Simulation summary

With r²SCAN, we obtain for Mg_i diffusion in theta-Al2O3 (space group C2/m) (path: the lowest for long-range travel along one line, charge +2) (remark: a rival form or path lies close; not checked against measurements) a migration barrier at a hydrostatic volumetric strain of -1.5% of 0.536 eV, a migration barrier at a hydrostatic volumetric strain of +1.5% of 0.485 eV, an Em at +2% biaxial (001) in-plane strain of 0.435 eV, a migration energy at -1% strain under uniaxial stress along [100] of 0.514 eV and a migration energy at +1% strain under uniaxial stress along [100] of 0.512 eV.

With r²SCAN, we obtain for Pd_i diffusion in HfO2 (space group Pca2_1) (path: the lowest for long-range travel along one line, charge 0) (remark: a rival form or path lies close; not checked against measurements) a migration barrier at a hydrostatic volumetric strain of -1.5% of 0.949 eV, a migration barrier at a hydrostatic volumetric strain of +1.5% of 0.810 eV, an Em at -2% biaxial (001) in-plane strain of 1.234 eV, a migration energy at -1% strain under uniaxial stress along [100] of 0.953 eV and a migration energy at +1% strain under uniaxial stress along [100] of 0.791 eV.